H_i point defect near the interface of a-ZrO2 on a-Al2O3, 2.2 Å deep in the amorphous Al2O3 measured from interface #1, number of bonds: 1 to O for charge +1 e, 1 to Al for charge -1 e by HSE06 (remark: one site in one model) → net spin moment (charge state +1) 0.00 μB, length of the H atom's shortest bond, to O (charge state +1) 1.002 Å, intrinsic atomic orbital (IAO) charge of the H atom (charge state +1) 0.38 e
Ga vacancy with added 2 H near the interface of amorphous SiO2 on amorphous InGaZnO4 (model 2), 2.4 angstroms inside the InGaZnO4 (amorphous) from interface 1 by HSE06 (remark: one site in one model; the defect moves or rebonds away from this site) → net spin moment (charge state +2) 1 μB, largest Hirshfeld spin of one atom, on O (charge state +2) 0.51 μB